First-principles data

r²SCAN+rVV10 run on AgTa2Te4 (Pm, monoclinic) finished: wavelength (dip in reflectance) = 520 nm, reflectance (dip in reflectance) = 34 %
r²SCAN+rVV10 run on BaAu2P (I-4m2, tetragonal) finished: energy of formation = -0.75 eV per atom
r²SCAN run on Ag3GaAl4 (Pmn21) finished: reflectance (450 nm) = 77 %, reflectance (550 nm) = 78 %, reflectance (633 nm) = 78 %, reflectance (650 nm) = 77 %
r²SCAN run on MnZn6 (R-3m, rhombohedral) finished: net moment = 0.00 μB per atom
r²SCAN run on Ti2PdAu2 (Cmcm, orthorhombic) (remark: metallic, and in good metals electrons carry most of the heat) finished: bulk over shear modulus = 3.25, longitudinal sound speed = 4.30 km/s, transverse sound speed = 2.01 km/s, mean sound speed = 2.26 km/s, Debye temperature = 265 K, minimum lattice thermal conductivity = 0.72 W/(m K)
r²SCAN+U+rVV10 run on Tl2Cu3(AsF6)F6 (R-3m, rhombohedral) finished: spin polarisation of current = -100 %
r²SCAN run on SrLaPd5Ge2 (P4/mmm, tetragonal) finished: mean Bader basin volume (Sr) = 15.9 Å³, mean Bader basin volume (La) = 21.2 Å³, mean Bader basin volume (Pd) = 20.5 Å³, mean Bader basin volume (Ge) = 17.1 Å³
r²SCAN run on GdAgSi (P-62m, hexagonal) finished: shear modulus = 54.8 GPa, Young's modulus = 137 GPa, Poisson ratio = 0.25, density = 7.95 g/cm³, hydrostatic bulk modulus = 90.3 GPa, universal anisotropy index = 0.19
r²SCAN run on CaMgIn2 (Pnma, orthorhombic) finished: energy of formation = -0.42 eV per atom
HSE06 run on VHBrCl6 (P1, triclinic) finished: sizes of the largest moments within atomic spheres (V) = 0.88 μB
r²SCAN run on Hf2ZrNiCu2Ga3 (Amm2, orthorhombic) finished: energy of formation = -0.54 eV per atom
r²SCAN run on AgSeS (R3m, rhombohedral) finished: plasma frequency = 4.77 eV, rms Fermi velocity = 6.56 ×10⁵ m/s, resistivity times mean free path = 14.7 ×10⁻¹⁶ Ω m², lowest plasma frequency = 4.59 eV, highest plasma frequency = 5.12 eV, resistivity times mean free path along best axis = 12.6 ×10⁻¹⁶ Ω m²
r²SCAN run on NiVSe2 (P21/m, monoclinic) finished: magnetisation = 0.17 T, spin polarisation at Fermi level = 80 %
r²SCAN run on ScZn3 (Fm-3m, cubic) finished: states at the Fermi level = 0.29 per eV per atom
HSE06 run on MgHfPtZn (F-43m) finished: calculated band gap = 0.00 eV
r²SCAN run on Sr2Y2Sn2S (I4/mmm, tetragonal) finished: wavelength (dip in reflectance) = 390 nm, reflectance (dip in reflectance) = 35 %
r²SCAN run on Zr4PtAu (P4/mcc, tetragonal) finished: width of hyperbolic range = 0.00 eV, mean interband ε2 from 800 to 2500 nm = 59
HSE06 run on K3Ba2WO6 (P-1) finished: calculated band gap = 1.08 eV
r²SCAN+U run on CuNiP2O7 (P-1, triclinic) finished: largest spin moment within a sphere = 1.74 μB
r²SCAN run on Sr3TeO6 (P-1, triclinic) finished: mean Bader basin volume (Sr) = 16.4 Å³, mean Bader basin volume (Te) = 8.4 Å³, mean Bader basin volume (O) = 14.5 Å³
r²SCAN run on TiIr4Zn2Ge (P4/mmm, tetragonal) finished: shear modulus = 54.0 GPa, Young's modulus = 151 GPa, Poisson ratio = 0.40, density = 15.3 g/cm³, hydrostatic bulk modulus = 238 GPa, universal anisotropy index = 15
HSE06 run on MgV2O2F6 (C2, monoclinic) finished: calculated band gap = 3.25 eV
r²SCAN run on La(TeO3)Cl (Pnma, orthorhombic) finished: energy of formation = -2.32 eV per atom
r²SCAN run on Ba2PdPtO6 (P-3m1, trigonal) finished: mean Bader basin volume (Ba) = 24.1 Å³, mean Bader basin volume (Pd) = 10.9 Å³, mean Bader basin volume (Pt) = 12.6 Å³, mean Bader basin volume (O) = 13.1 Å³